Computed values

* (101) surface of α-cristobalite SiO2 with 4.9 Q³ silanols/nm², band of the Si-O stretch of O bonded to Ru and Si (one mode per cell) at the reacting site after the step O-Ru(C5H5)* + H2O → O-Ru(OH)* + CpH (earlier: RuCp2 binds at O-H and loses Cp as CpH), 1.6 nm² cell: r2SCAN+rVV10 (remark: not checked against measurements; the product may have lower forms) IIR per cell (E ⊥ surface) 120 km/mol
* HCOOH* → HCOO* + H* on Ru(0001) precovered with 5.9 CH3/nm², 1.02 nm² cell: harmonic transition-state theory on r2SCAN+rVV10//rev-vdW-DF2 (remark: the same calculation in rev-vdW-DF2 missed its lab check on clean surfaces' barriers) log10(k1/s⁻¹), forward step, T = 200 °C 13.0, log10(k1/s⁻¹), forward step, T = 300 °C 13.0, log10(k1/s⁻¹), forward step, T = 400 °C 13.0, log10(k_rev/s⁻¹) at 300 °C, per site at unit coverages 0.4
* clean Ge(100)-p(2×2) with buckled dimers, band of the symmetric C-H stretch of CH3 bonded to N (the higher in wavenumber of 2 such; 2 modes per cell) at the reacting site after the step Hf(NEtMe)4 → Hf(NEtMe)3* + NEtMe*, 1.3 nm² cell: rev-vdW-DF2 (remark: the product may have lower forms) avg. bond length (stretching bonds) 1.106 Å
* 4H-carborundum, hydrogen–carbon complex (H_i–C_i), net spin 1 μB at charge 0 and 0 μB at charge -1, in a metastable form at charge -1: r2SCAN (remark: such energies were too low in their lab check) vertical optical ionization energy, electron to the conduction band, initial charge state -1 0.61 eV, vertical transition energy for radiative hole capture, initial charge state -1 2.00 eV, vertical photoionisation energy for hole release from charge state 0 2.61 eV
* alpha-beryllia, diffusion of the Cl_O-V_O complex, path: the lowest for long-range travel within one plane, charge +1: PBEsol (remark: not checked against measurements) activation barrier for hopping 4.75 eV
* non-crystalline In-Zn oxide of metal composition In:Zn = 5:1, In atom (neighbours O at 2.06, 2.10, 2.14, 2.17 and 2.50 Å; nearest metal In at 3.15 Å; 2.62 Å from the defect) at interstitial H (charge +1; as a hydroxyl; nearest metals Zn at 2.4 Å, In at 2.6 Å, In at 2.7 Å, In at 3.0 Å and In at 3.1 Å): LAK on r2SCAN geometries (remark: such values missed their lab check, which had only other elements; a learned potential made the glass; the sign means little, as η is near 1) ¹¹⁵In NMR quadrupolar coupling parameter C_Q 263 MHz, quadrupolar asymmetry parameter ηQ 0.99
* thermal ALD of W on W(110) from W(CO)6, then O3, doses: 10 Pa for 2 s then 100 Pa for 10 s, with 5 s purges: a mean-field microkinetic model on optB88-vdW//rev-vdW-DF2 (worse than guessing on published processes) (remark: this model missed its lab check; the growth of metal is probably false, as such processes give oxides; the model has no sink for the precursor's carbon, so any that stays limits growth; no sign that the precursor is stable; saturation is unsure, as dense layers rebuild the surface) maximum ALD window temperature in a 50–400 °C scan 325 °C
* thermal ALD of Mo5Si3 on Si-terminated Mo5Si3(110) from MoOCl4, then SiCl4, then H2, doses: 10 Pa for 2 s then 100 Pa for 10 s then 100 Pa for 10 s, with 5 s purges: a mean-field microkinetic model on optB88-vdW//rev-vdW-DF2 (worse than guessing on published processes) (remark: this model missed its lab check; saturation is unsure, as dense layers rebuild the surface; no growth of Mo5Si3, with solid SiO2 favoured; that may be false, as this functional puts deposition too far uphill) net Mo GPC at 100 °C 0.00 atoms/nm², net Si GPC at 100 °C 0.00 atoms/nm², net Mo GPC at 300 °C 0.00 atoms/nm², net Si GPC at 300 °C 0.00 atoms/nm², net Mo GPC at 400 °C 0.00 atoms/nm², net Si GPC at 400 °C 0.00 atoms/nm²
* interstitial H near the interface of SiO2 on relaxed Si0.75Ge0.25(001), 0.2 Å into the Si0.75Ge0.25 from interface 1, bonded to 2 Si at charge +1, bonded to 1 Si at charge -1: HSE06 (remark: one site in one model; a metastable level; this method missed its lab check; includes rebonding) vertical transition level relative to the valence band maximum of Si0.75Ge0.25, q = 0 → +1 -0.10 eV, reorganization energy in the final charge state, q = 0 → +1 0.99 eV, total mass-weighted displacement, +1/0 4.8 amu^½ Å
* hexagonal boron nitride, vacancy–beryllium complex (V_N–Be_B), at the measured lattice, charge +2, atom: B with 2 N at 1.33 to 1.34 Å, 1.9 Å from the defect: r2SCAN ΔSCF (remark: such values missed their lab check, which had only other elements) initial-state contribution to the B 1s core-level shift relative to the perfect crystal 3.78 eV
* non-crystalline In-Zn oxide of metal composition In:Zn = 2:1, O atom (bonded to 3 In; 3.15 Å from the defect) at an O vacancy (charge +2; the missing O was bonded to 3 In; nearest metals In at 2.0 Å, In at 2.5 Å, In at 3.4 Å, In at 3.5 Å and In at 3.7 Å): r2SCAN (remark: not checked against measurements; a learned potential made the glass; without the cell's charged background, about 0.2 eV higher per unit of positive charge; with the core hole its sign may differ) initial-state O 1s core-level binding energy shift relative to the O average in the defect-free film -0.49 eV, O 1s binding energy shift without final-state effects, relative to the same atom in the absence of the defect -0.25 eV
* Si0.5Ge0.5(100) bearing OH at the Si end and H at the Ge end of each dimer, zigzagging along the dimer row, band of the Mo-Cl stretch of Cl bonded to Mo (mixed with the skeletal bend at Mo bonded to Cl and three O; one mode per cell) at the reacting site after the step O-H* + MoO2Cl2 → O-MoO2Cl* + HCl, 1.2 nm² cell: PBEsol (remark: one random arrangement of the alloy; the product may have lower forms) avg. bond length (stretching bonds) 2.245 Å
* gallium(III) nitride, vacancy–magnesium complex (V_Ga–Mg_Ga), net spin 3 μB at charge -1 and 2 μB at charge -2: HSE06 (remark: the spin is unsure; the pair isn't bound at some charges; such values missed their lab check) E_rel (q = -1, from the q = -2 geometry) 0.46 eV, mean number of phonons emitted (Huang–Rhys factor) on relaxing in charge state -1 from the charge -2 geometry 11, effective phonon frequency ħΩ for charge state -1 in the -1/-2 configuration coordinate diagram 33 meV, E_rel (q = -2, from the q = -1 geometry) 0.54 eV, mean number of phonons emitted (Huang–Rhys factor) on relaxing in charge state -2 from the charge -1 geometry 12, effective phonon frequency ħΩ for charge state -2 in the -1/-2 configuration coordinate diagram 37 meV
* the aqueous cleavage of the Si-N bond of SiF3-NHSiH3 (a cluster model of silicon nitride) by H3PO4, 6 further explicit waters, etchant at 1 mol/L, associative path: ωB97M-V/C-PCM//B3LYP-D4 (remark: this method missed its lab check) relative Gibbs energy of intermediate 3 (adduct, 25 °C, separated reactants = 0) -19.3 kJ/mol, Gibbs free energy change at 25 °C from the separated reactants to transition state 4 (H-transfer step) -6.7 kJ/mol, free energy of the adduct INT4 relative to the isolated reactants at 25 °C -14.1 kJ/mol, Gibbs free energy of the fifth transition state (Si–N bond cleavage) relative to the separated reactants at 25 °C 28.2 kJ/mol, product-complex free energy at 25 °C, referenced to the free reactants -37.4 kJ/mol
* a-HfO2/a-In2O3 stack, O atom (bonded to 2 In at 2.13 to 2.15 Å and 2 Hf at 2.18 to 2.25 Å; 2.3 Å from the defect's centre; 0.3 Å into the amorphous In2O3 from the interface) at an O vacancy (charge +2; 1.3 Å into the amorphous In2O3 from the interface) in a stack: HSE06 ΔSCF (remark: atoms' shifts narrowly missed their lab check; one small model of the interface; includes a wider rearrangement of the stack) defect-induced shift in the O 1s binding energy of the same atom 0.55 eV
* alpha-molybdenum(IV) telluride, lead replacing molybdenum (Pb_Mo): r2SCAN+rVV10 (remark: this charge state isn't settled) Bader charge of the Pb atom in charge state +2 0.60 e